DFT results

* hafnium zirconate in Pc, aluminum-scandium pair (AlZr–ScHf), polar orthorhombic phase, Hf and Zr in alternate (001) planes, charge -1, spin 1/2, about C1 symmetry, nucleus: Zr with 7 O at 2.01 to 2.41 Å, 2.41 Å from the atom with the most spin: HSE06 hybrid DFT (remark: this charge is never the stable one; the isotropic part lacks core polarization) axial ⁹¹Zr hyperfine coupling b (A∥ = a + 2b) 0.26 MHz
* monoclinic ZrO2 in P21/c, Al on Zr's site next to Ga on Zr's site, charge -1, spin 1/2, about C1 symmetry, nucleus: Zr with 7 O at 2.05 to 2.28 Å, 3.44 Å from the atom with the most spin: HSE06 hybrid DFT (remark: this charge is never the stable one; the isotropic part lacks core polarization) axial ⁹¹Zr hyperfine coupling b (A∥ = a + 2b) -0.26 MHz
* aluminium nitride, sulfur-zirconium pair (SN–ZrAl), charge -1, spin 1/2, about C1 symmetry, nucleus: Zr with 4 N at 2.13 to 2.50 Å and 1 S at 2.42 Å, part of the defect and with the most spin: PBEsol on HSE06 geometries (remark: hardly checked against measurements for such a metal; the ground state is unsure; the orbital term is left out, and may be large; the isotropic part lacks core polarization) axial ⁹¹Zr hyperfine coupling b (A∥ = a + 2b) 11.6 MHz
* β-gallia in C2/m, zinc-zirconium pair (ZnGa–ZrGa), charge +1, spin 1/2, on the Ga site with 4 O at a mean 1.84 Å and the Ga site with 6 O at a mean 2.00 Å, about C1 symmetry, nucleus: Zr with 6 O at 1.97 to 2.21 Å, part of the defect, 4.67 Å from the atom with the most spin: r2SCAN on HSE06 geometries (remark: the isotropic part lacks core polarization; in a test radical the isotropic part was over 25% off the all-electron value) axial ⁹¹Zr hyperfine coupling b (A∥ = a + 2b) -0.15 MHz
* m-hafnium dioxide, silicon-zirconium pair (SiHf–ZrHf), charge -1, spin 1/2, about C1 symmetry, nucleus: Zr with 7 O at 2.09 to 2.22 Å, part of the defect, 3.33 Å from the atom with the most spin: HSE06 hybrid DFT (remark: the isotropic part lacks core polarization) axial ⁹¹Zr hyperfine coupling b (A∥ = a + 2b) 0.23 MHz
* alpha-aluminium oxide in R-3c, carbon-zirconium pair (CAl–ZrAl), charge +1, spin 1/2, about C3 symmetry, nucleus: Zr with 6 O at 2.00 to 2.10 Å, part of the defect, 3.07 Å from the atom with the most spin: PBEsol on HSE06 geometries (remark: this charge is never the stable one; the isotropic part lacks core polarization) axial ⁹¹Zr hyperfine coupling b (A∥ = a + 2b) -0.68 MHz
* zircon (ZrSiO4), hydrogen-hydrogen pair (H_i–H_i), charge -1, spin 1/2, about C1 symmetry, nucleus: Zr with 8 O at 2.15 to 2.30 Å and 2 H at 2.29 to 2.46 Å, 3.63 Å from the atom with the most spin: PBEsol on HSE06 geometries (remark: hardly checked against measurements for such a metal; this charge is never the stable one; the orbital term is left out, and may be large; the isotropic part lacks core polarization) axial ⁹¹Zr hyperfine coupling b (A∥ = a + 2b) 7.40 MHz